Calculated properties

Q: What does rev-vdW-DF2 give for surface-bound atomic oxygen on palladium (111) (O adlayer at 15.1 at./nm² (9 at./cell), energetically preferred site of the most weakly held atom, rest of the layer still on the surface) (remark: metastable, as a structure with a displaced host atom lies over 1 eV lower)?
A: The max. host atom displacement (combined effect of all O in the cell) is 0.04 Å and the energy needed to deform the host lattice to accommodate all O atoms in the cell is 0.06 eV.